HSE06 on r²SCAN geometries predicts that an O atom (bonded to 2 Ga and 1 Zn; 3.86 Å from the defect) at an O vacancy holding two H (charge 0; as two H on metals; the missing O was bonded to 3 Ga; nearest metals Ga at 1.8 Å, Ga at 2.1 Å, Ga at 2.2 Å, Ga at 3.1 Å and Zn at 3.4 Å) in amorphous Ga-Zn oxide (Ga:Zn = 5:1) (remark: such values missed their lab check; a learned potential made the glass) has a ¹⁷O quadrupolar coupling constant C_Q of 6.08 MHz.
r²SCAN on HSE06 geometries gives a Sr dopant on a Hf site adjacent to a C dopant on an O site in HfZrO₄ in Pc (polar orthorhombic phase, Hf and Zr in alternate (001) planes, charge -1, spin 1/2, on the O site with 2 Hf and 1 Zr at a mean 2.11 Å, about C1 symmetry, nucleus: C with 1 O at 1.45 Å, 1 Zr at 2.17 Å, 2 Hf at 2.17 to 2.86 Å and 1 Sr at 2.61 Å, part of the defect and with the most spin) (remark: in a test radical the isotropic part was over 25% off the all-electron value) a ¹³C Fermi contact term a of 130 MHz and a dipolar ¹³C hyperfine coupling constant T (A∥ = a_iso + 2T) of 66.3 MHz.
a collision-limit estimate on PBE0-D3(BJ) predicts that the gas-phase reaction [ZnMeCl]2 → 2 ZnMeCl (remark: not checked against measurements) has a log10 of an upper bound on the high-pressure rate constant in s⁻¹ at 200 °C of 9.2, a log10 of an upper bound on the high-pressure rate constant in s⁻¹ at 300 °C of 10.5 and a log10 of an upper bound on the high-pressure rate constant in s⁻¹ at 400 °C of 11.4.
r2SCAN gives Co in place of Si at the coincidence heterointerface of tetragonal WSi₂(110) and Si-terminated zinc-blende (3C) SiC(111) (one solute atom per 0.71 nm², matched at 4:9 surface cells, rotated by 0.2°, SiC strained by -1.7% and -2.5%) (remark: not checked against measurements; an idealized interface, with no sites tried inside the SiC; may not be fully relaxed) a segregation energy at the most stable site, relative to a substitutional site in bulk WSi₂ (negative = favorable segregation) of -1.19 eV.
LDA predicts that (Zn, Zr) co-doped layered hexagonal AlN with 8.33% Zn and 8.33% Zr on the cation sites, layers held flat (clamped to the wurtzite phase's (0001) plane at +3% biaxial strain, one quasi-random Al40Zn4Zr4N48 cell) (remark: not checked against measurements) has an energy difference from the wurtzite film, E − E_film(wurtzite) of 141.6 meV per formula unit.
HSE06 (partly with r²SCAN force constants) + T-matrix and Boltzmann transport predicts that an Ir dopant on a Ga site in ZB GaAs (charge +1, 1 unpaired electron, no free-carrier scattering, 1e20 defects/cm³) (remark: the same calculation in r2SCAN missed its lab check on dopants that give free carriers; the defect's scattering is probably a little low; leaves out scattering by the defect's spin or reorientation; rough, as its electronic state depends on the k-points) has a mean phonon-defect scattering rate τ⁻¹ at a frequency of 0.5 THz of 2.0 ns⁻¹, a mean phonon-defect scattering rate τ⁻¹ at a frequency of 1 THz of 420 ns⁻¹, a mean phonon-defect scattering rate τ⁻¹ at a frequency of 1.5 THz of 79 ns⁻¹, a mean phonon-defect scattering rate τ⁻¹ at a frequency of 2 THz of 78 ns⁻¹, a mean phonon-defect scattering rate τ⁻¹ at a frequency of 3 THz of 55 ns⁻¹ and a mean phonon-defect scattering rate τ⁻¹ at a frequency of 4 THz of 36 ns⁻¹.
HSE06 on r²SCAN geometries gives Ga on In's site at the In core of the 30° Shockley partial in InP in F-43m (Burgers vector 1/6⟨112⟩, line along ⟨110⟩, glide plane (111), core structure: glide set, with its core atoms paired along the line, one defect per 16.7 Å of line) (remark: not checked against measurements) an equilibrium charge state q at the dislocation core for E_F = E_VBM + 65% of E_g of 0.00 e and a stable q (bulk site, E_F 65% of the way from VBM to CBM) of 0.00 e.
r²SCAN+rVV10 predicts that an α-In2Se3-type monolayer of Al2Se3 (uniform polarization reversal at fixed lattice, starting with the fourfold metal below and sixfold above, s is the path length over all atoms) (remark: not checked against measurements) has an electric potential of the vacuum above relative to the vacuum below at s = 2.14 Å of -0.38 V and an electric potential of the vacuum above relative to the vacuum below at s = 2.36 Å of 0.00 V.
rev-vdW-DF2 predicts that an ordered monolayer of the phosphonic acid C11H25O4P (R-PO(OH)2 → RPO3H* + ½ H2, R = 11-hydroxyundecyl) on pristine Al(111) (4.15 molecules per nm², 2 per cell) (remark: this kind of calculation missed its lab check; such changes were mostly too negative; a thicker slab binds a little more weakly) has a WF shift vs. uncoated substrate of -1.87 eV.
B2GP-PLYP-D3(BJ)//ωB97X-D3(BJ) gives the gas-phase ion-pair formation e⁻ + MoO(NMe2)2 → MoO(NMe2)⁻ + NMe2⁺ (rearranged) + e⁻ (remark: not checked against measurements; spin-contaminated) a thermochemical reaction threshold ΔE(0 K) of 8.51 eV.
ωB97M-V/SMD//B3LYP-D4 with no outer waters gives [GeCl₂(H₂O)](aq) (trigonal pyramidal, singlet) a net atomic charge of germanium from intrinsic atomic orbitals of 0.68 e, an average intrinsic atomic orbital (IAO) charge per Cl ligand of -0.45 e, a total IAO partial charge of the H₂O ligand of 0.22 e and a max q_IAO(H) of 0.445 e.
r2SCAN gives an In atom (bonded to 6 O; 3.01 Å from the defect) at an O vacancy with one H 2.5 Å away (charge -1; as H on metal; the missing O was bonded to 3 In and 1 Zn; the metals nearest to the vacant site are In at 1.6 Å, In at 1.8 Å, Zn at 2.7 Å, In at 2.7 Å and In at 3.3 Å) in amorphous multicomponent oxide with In, Ga and Zn cations in a mole ratio of 5:1:3 (remark: such values missed their lab check, which had only other elements; a learned potential made the glass; metals trap two of the electrons, and in HSE06 such forms are almost never as stable as charge +1) a C_Q (e²qQ/h) of ¹¹⁵In of -244 MHz and an EFG tensor asymmetry of 0.68.
PBEsol predicts that the band of the umbrella of CH3 bonded to Pt (the higher in wavenumber of 2 such; one mode per cell) at the reacting site after the step Pt(MeCp)Me3 → C9H15Pt* + H* (Pt(MeCp)Me3 dissociates at a C-H bond of the ring's methyl) on bare Ir(111) surface (1.0 nm² cell) (remark: not checked against measurements; the product may have lower forms) has an IR intensity per cell with the field normal to the surface of 29 km/mol.
LAK on r²SCAN geometries gives an In atom (bonded to 5 O; to 6 O without the defect; 2.45 Å from the defect) at an O vacancy (charge +2; the missing O was bonded to 4 In; nearest metals In at 2.2 Å, In at 2.4 Å, In at 2.5 Å, In at 2.5 Å and In at 3.0 Å) in amorphous multicomponent oxide with In, Ga and Zn cations in a mole ratio of 3:2:1 (remark: such values missed their lab check, which had only other elements; a learned potential made the glass) a C_Q (e²qQ/h) of ¹¹⁵In of -255 MHz.
r²SCAN on HSE06 geometries gives a Mo dopant on a Ti site in rutile TiO₂ in P4₂/mnm (charge +1, spin 1/2, about Cs symmetry, nucleus: Ti with 6 O at 1.93 to 2.01 Å, 3.61 Å from the atom with the most spin, mean of 2 alike) (remark: hardly checked against measurements for such a metal; its structure isn't quite that of the measured centre; in a test radical the isotropic part was over 25% off the all-electron value) an A_iso(⁴⁷Ti) of -4.22 MHz and a ⁴⁷Ti anisotropic hyperfine coupling b (A∥ = a + 2b) of -0.49 MHz.
r²SCAN on r²SCAN+rVV10 geometries predicts that a Cl atom (bonded to Nb; Cl-Nb 2.33 Å) of intact adsorbed NbCl5 on hydroxylated monoclinic HfO₂ (-111) facet with 2.3 terminal OH and 2.3 μ-OH groups per nm² (coverage 0.76 per nm²) (remark: a bond of the surface opens) has a ground-state Bader charge of Cl of -0.52 e, a QTAIM charge of Cl in the presence of the core hole, including the hole's charge of 0.09 e and an extra electrons in the adsorbate's Bader volumes with the core hole relative to the ground state (overestimate of charge transfer) of 0.27.